First-principles data

At the r²SCAN+rVV10 with HSE06 band edges level, a hexagonal Co(10-11) contact to trigonal MgBe2N2(10-11) (remark: this method failed a lab check: a barrier's change between two metals on one substrate) shows an electron barrier of 3.47 eV and a hole barrier of 1.96 eV.